Within RPBE, Hf_ad on Al/Hf-terminated HfAl(111) (CrB prototype) (ideal cut, lowest-energy termination) (remark: not checked against measurements; its lowest form is Hf on Al's site plus Al adatom; uses lower magnetic states in which it wasn't relaxed) is found to have an E_f^eff at 300 °C (relative to stoichiometric bulk) of 1.09 eV.
Va_Cu in copper dialuminide (CuAl₂) in I4/mcm was studied in r²SCAN (remark: this method missed its lab check on diffusion in compounds), where its E_f,eff (300 °C, stoichiometric composition) equals 0.84 eV.
the Hf adatom on the Si-terminated C49 HfSi₂(021) surface (ideal cut) was studied in GGA-PBEsol (remark: not checked against measurements; another, rearranged cut of this plane is lower; this ideal face wouldn't be stable in equilibrium), where its E_f^eff at 300 °C (relative to stoichiometric bulk) equals 1.90 eV.
Within RPBE, V_Al on Al-terminated C15-Al₂Lu(111) (ideal cut, lowest-energy termination) (remark: not checked against measurements) is found to have an E_f^eff at 300 °C (relative to stoichiometric bulk) of 0.91 eV.
Va_Si in tantalum disilicide (TaSi₂) in P6₂22 was studied in r²SCAN (remark: this method missed its lab check on diffusion in compounds), where its E_f,eff (300 °C, stoichiometric composition) equals 2.00 eV.
Va_Si in cobalt disilicide (CoSi₂) in Fm3̄m was studied in RPBE (remark: the same calculation in r2SCAN missed its lab check on diffusion in compounds), where its E_f,eff (300 °C, stoichiometric composition) equals 2.04 eV.
V_Lu on LuSi(110) (CrB prototype, Si termination) (ideal cut, lowest-energy termination) was studied in RPBE (remark: not checked against measurements; its lowest form is 2 × Si vacancy plus Lu vacancy plus 2 × Si adatom; a lower form of the defect may exist; uses lower magnetic states in which it wasn't relaxed), where its E_f^eff at 300 °C (relative to stoichiometric bulk) equals 1.28 eV.
Si on Ni's site paired with one Ni vacancy in NiSi in Pnma was studied in GGA-PBEsol (remark: the same calculation in r2SCAN missed its lab check on diffusion in compounds), where its E_f,eff (300 °C, stoichiometric composition) equals 3.45 eV.
the Hf vacancy defect on the FeB-type HfSi(001) surface terminated by both Hf and Si atoms (ideal cut, lowest-energy termination) was studied in RPBE (remark: not checked against measurements; this ideal face wouldn't be stable in equilibrium), where its E_f^eff at 300 °C (relative to stoichiometric bulk) equals 0.60 eV.
Paired Ru and Al vacancies in Ru₂Al₃ in I4/mmm was studied in r²SCAN (remark: this method missed its lab check on diffusion in compounds; uses lower magnetic states in which it wasn't relaxed), where its E_f,eff (300 °C, stoichiometric composition) equals 3.63 eV.
Within GGA-PBEsol, an adsorbed Nb atom on the mixed Nb–Si termination of C40-type NbSi₂(112̄0) (ideal cut, lowest-energy termination) (remark: not checked against measurements; this ideal face wouldn't be stable in equilibrium) is found to have an E_f^eff at 300 °C (relative to stoichiometric bulk) of 1.33 eV.
Silicon-on-scandium-site plus scandium monovacancy pair in scandium monosilicide (ScSi) in Cmcm was studied in r²SCAN (remark: this method missed its lab check on diffusion in compounds; its lowest form is 2 × Sc vacancy plus Si interstitial), where its E_f,eff (300 °C, stoichiometric composition) equals 4.82 eV.
Va_Ru in Ru₂Si in Pnma was studied in GGA-PBEsol (remark: the same calculation in r2SCAN missed its lab check on diffusion in compounds), where its E_f,eff (300 °C, stoichiometric composition) equals 1.65 eV.
Within RPBE, V_Si on Si-terminated C49-ZrSi₂(110) (top atoms shifted to the lowest form found in the cut's own cell) (remark: not checked against measurements; this form of the face wouldn't be stable in equilibrium) is found to have an E_f^eff at 300 °C (relative to stoichiometric bulk) of -0.18 eV.
Within r²SCAN, the Zr vacancy on Al-terminated D023 Al3Zr(112) (ideal cut, lowest-energy termination) (remark: not checked against measurements) is found to have an E_f^eff at 300 °C (relative to stoichiometric bulk) of 1.29 eV.
the Si vacancy on Pd/Si-terminated Fe2P-type Pd2Si(0001) (ideal cut, lowest-energy termination) was studied in GGA-PBEsol (remark: not checked against measurements; the crystal distorts easily, so it may depend on the cell), where its E_f^eff at 300 °C (relative to stoichiometric bulk) equals 0.86 eV.
Within GGA-PBEsol, the Ca adatom on Al-terminated I4/mmm Al4Ca(112) (ideal cut, lowest-energy termination) (remark: not checked against measurements) is found to have an E_f^eff at 300 °C (relative to stoichiometric bulk) of 1.15 eV.
Within RPBE, an adsorbed Si atom on B20 RhSi(111) with Si termination (ideal cut, lowest-energy termination) (remark: not checked against measurements; this ideal face wouldn't be stable in equilibrium) is found to have an E_f^eff at 300 °C (relative to stoichiometric bulk) of 0.81 eV.
Zrᵢ in Zr₃Al in Pm3̄m was studied in r²SCAN (remark: not checked against measurements; its lowest form is Zr on Al's site plus Al interstitial), where its E_f,eff (300 °C, stoichiometric composition) equals 4.23 eV and its pairing energy for Zr on Al's site and Al interstitial (positive if bound) equals 0.48 eV.
Within r²SCAN, paired Al and Mo vacancies in Al₈Mo₃ in C2/m (cell with β = 101°) (remark: this method missed its lab check on diffusion in compounds; uses lower magnetic states in which it wasn't relaxed) is found to have an E_f,eff (300 °C, stoichiometric composition) of 3.13 eV.
Nickel-on-silicon-site plus silicon monovacancy pair in trinickel silicide (Ni₃Si) in Pm3̄m was studied in RPBE (remark: the same calculation in r2SCAN missed its lab check on diffusion in compounds; uses lower magnetic states in which it wasn't relaxed), where its E_f,eff (300 °C, stoichiometric composition) equals 2.91 eV.
Within GGA-PBEsol, the Si adatom on Si-terminated C49 TiSi2(010) (ideal cut, lowest-energy termination) (remark: not checked against measurements; this ideal face wouldn't be stable in equilibrium) is found to have an E_f^eff at 300 °C (relative to stoichiometric bulk) of -0.57 eV.
Within RPBE, the Al adatom on Al-terminated D513 Ni2Al3(10-10) (ideal cut, lowest-energy termination) (remark: not checked against measurements) is found to have an E_f^eff at 300 °C (relative to stoichiometric bulk) of 0.02 eV.
Within GGA-PBEsol, Siᵢ in palladium monosilicide (PdSi) in Pnma (remark: not checked against measurements; its lowest form is Si on Pd's site plus Pd interstitial) is found to have an E_f,eff (300 °C, stoichiometric composition) of 2.65 eV and a pairing energy for Si on Pd's site and Pd interstitial (positive if bound) of 1.03 eV.